Co₂TiB₄(1 0 1) slab [#71], terminated by half a plane of Ti, with B beneath by r2SCAN => mean in-plane tensile surface stress 0.7 N/m
SnZn₂Se₄(1 0 1) slab [#121], Se-terminated, with Zn beneath by r2SCAN+rVV10 => mean in-plane tensile surface stress -0.1 N/m
FeSi [Pm-3m], (100) surface, ending in half a plane of Si over Fe by r2SCAN => mean in-plane tensile surface stress 0.2 N/m
FeTa₄P(1 1 0) slab [#124], terminated by half a plane of Ta, with Ta, FeP, Ta, 2 Ta and Ta beneath by r2SCAN => mean in-plane tensile surface stress 1.1 N/m
L10 PtNi(0 0 1) slab, terminated by half a plane of Ni, with Pt beneath by r2SCAN => mean in-plane tensile surface stress 1.2 N/m
Ba₂GeSe₄(1 0 1̄) slab [#11], Ba-terminated, with Se beneath by r2SCAN+rVV10 => mean in-plane tensile surface stress 0.1 N/m
Rh₂CrSe₄(1 0 0) slab [#12], terminated by half a plane of Cr, with 2 Se beneath by r2SCAN => mean in-plane tensile surface stress 0.4 N/m
Sc5Sb4Te [Immm], (001) surface, ending in half a plane of ScTe over Sb by r2SCAN+rVV10 => mean in-plane tensile surface stress 0.8 N/m
FeCo3Al2 [P4/mmm], (100) surface, ending in half a plane of Co over FeAl2 by r2SCAN => mean in-plane tensile surface stress 1.9 N/m
Rh₄YSi₂(0 0 1) slab [#62], terminated by 2 Rh, with Y beneath by r2SCAN => mean in-plane tensile surface stress 2.7 N/m
CuRb₂Br₃(0 1 3) slab [#62], Cu-terminated, with Rb beneath by r2SCAN+rVV10 => mean in-plane tensile surface stress 0.1 N/m
Sn4Te5 [P-3m1], (01-11) surface, ending in half a plane of Te over Te and Sn by r2SCAN+rVV10 => mean in-plane tensile surface stress 0.1 N/m
MgZn3S4 [I-42m], (102) surface, ending in MgZn3S4 over MgZn3S4 by r2SCAN => mean in-plane tensile surface stress 0.2 N/m
Ir₂La₅(0 0 1) slab [#15], LaIr-terminated, with La beneath by r2SCAN => mean in-plane tensile surface stress 0.8 N/m
Sc₄SiS₂(1 3 0) slab [#63], ScSi-terminated, with 2 Sc beneath by r2SCAN => mean in-plane tensile surface stress 1.4 N/m
CuZr₂(0 0 1) slab [#139], terminated by half a plane of Cu, with Zr beneath by r2SCAN => mean in-plane tensile surface stress 1.1 N/m
TeSe₂(1 1 1) slab [#12], TeSe₂-terminated, with TeSe₂ beneath by r2SCAN+rVV10 => mean in-plane tensile surface stress -0.3 N/m
Pd₈Co(1 0 0) slab [#139], terminated by 3 Pd, with CoPd₂ beneath by r2SCAN => mean in-plane tensile surface stress 1.9 N/m
1T-SiTe₂(011̄3) slab [#164], Te-terminated, with Si beneath by r2SCAN+rVV10 => mean in-plane tensile surface stress -0.1 N/m
SnGa₄Sb₂Se(1 1 0) slab [#121], terminated by half a plane of Ga₂Sb₂, with Ga₂SnSe beneath by r2SCAN+rVV10 => mean in-plane tensile surface stress 1.6 N/m
In₃Co(1 0 0) slab [#136], terminated by half a plane of In, with CoIn₂ beneath by r2SCAN => mean in-plane tensile surface stress 2.0 N/m
Ru₃SrO₉(0 2 1) slab [#11], terminated by half a plane of O, with O, O, Ru₂O, 3 O, O, SrO, 2 Ru, SrO, O, 3 O, Ru₂O, O, O, 2 O and O beneath by r2SCAN => mean in-plane tensile surface stress -0.2 N/m
emplectite (CuBiS₂), (0 0 1) face, S-terminated, with Cu beneath by r2SCAN+rVV10 => mean in-plane tensile surface stress 0.0 N/m
Heusler Ni2MnSb [Fm-3m], (111) surface, ending in half a plane of Sb over Ni by r2SCAN => mean in-plane tensile surface stress 2.5 N/m